DFT results

compound & symmetry & system & method & remark & bulk modulus [GPa] & experimental value \\
\hline
cubic CdBe$_{3}$S$_{4}$ & P$\bar{4}$3m & - & PBEsol & - & 86 & - \\
tetragonal ZnRuBa$_{2}$N & P4/mmm & - & SevenNet-0 (machine-learned potential) & - & 46 & - \\
Zr5SSe9 & P3m1 & - & r2SCAN+D3(BJ) & - & 35 & - \\
tetragonal Fe$_{3}$RhTa$_{4}$ & P4/mmm & - & PET-OMat-S (machine-learned potential) & - & 211 & - \\
trigonal MoTaSSe$_{3}$ & P$\bar{3}$m1 & at 8 GPa & r2SCAN+D3(BJ) & - & 101 & - \\
rhombohedral InMnAsSe & R3m & - & PBEsol & not the ground state & 54 & - \\
cubic OsMoTa$_{2}$ & Fm$\bar{3}$m & - & PBEsol & - & 287 & - \\
Y3O2 & R-3m & on the lattice of Y3N2 & PBEsol & - & 83 & - \\
BaZn2 & Imma & - & r²SCAN & - & 31 & - \\
TaTi3O8 & R-3 & - & r²SCAN & - & 261 & - \\
La6InPb2 & P-62m & - & PBEsol & - & 46 & - \\
hexagonal TiHfAsP & P6$_{3}$mc & - & r²SCAN & - & 138 & - \\
tetragonal ZnCo$_{2}$Lu$_{3}$ & P4/mmm & - & HSE06 & doubtful & 69 & - \\
tetragonal PbY$_{2}$ & P4/nmm & - & r²SCAN & - & 57 & - \\
trigonal Cu$_{7}$Ni$_{2}$ & P$\bar{3}$1m & - & EAM (force field) & - & 134 & - \\
Mo2Ru7Co & P3m1 & - & PET-OMat-S (machine-learned potential) & - & 261 & - \\
C15 lanthanum dialuminide & - & - & r²SCAN & - & 71 & bulk modulus = 69 GPa \\
Mn2GaS4 & Fd-3m & - & PBEsol & not the ground state; doubtful: the run may have ended in a false, metastable or unconverged electronic or spin state & 3 & - \\
tetragonal Sr$_{3}$AsClBr$_{2}$ & P4/mmm & - & r²SCAN & - & 33 & - \\
tetragonal Cd$_{2}$Ba$_{2}$AsSbF$_{2}$ & P4mm & on the lattice of Ba2Zn2AsSbF2 & PET-MAD-S 1.6 (machine-learned potential) & - & 64 & - \\
tetragonal AgLa$_{3}$N$_{3}$ & P4/mmm & - & r²SCAN & - & 116 & - \\
RuCo8 & I4/mmm & - & SevenNet-l3i5 (machine-learned potential) & - & 156 & - \\
orthorhombic BeSiAs$_{2}$ & Amm2 & - & PET-OMat-S (machine-learned potential) & - & 72 & - \\
tetragonal Ni$_{12}$CoFe$_{3}$ & P4/mmm & - & r²SCAN & - & 213 & - \\
rhombohedral W$_{2}$HfSi$_{2}$C$_{5}$ & R3m & - & PET-OMAD-S (machine-learned potential) & - & 208 & - \\
trigonal FeSb$_{2}$O$_{6}$ & P$\bar{3}$1m & - & PBEsol & - & 146 & - \\
monoclinic Zn$_{3}$MgSr$_{4}$Ge$_{4}$ & C2/m & - & PBEsol & - & 47 & - \\
triclinic C$_{20}$H$_{16}$Cl$_{4}$Cu$_{4}$As$_{4}$ & P$\bar{1}$ & - & HSE06+D3(BJ) & - & 12 & - \\
tetragonal Ta$_{2}$Ti$_{2}$N$_{3}$ & I4/mmm & - & PET-OMat-S (machine-learned potential) & - & 277 & - \\
K2GeCl6 & I4/m & - & PBEsol+D3 & doubtful & 22 & - \\
Au3AsSe4 & P-43m & - & BEEF-vdW & - & 52 & - \\
trigonal ZnHgCdS$_{3}$ & P3m1 & - & LDA & - & 80 & - \\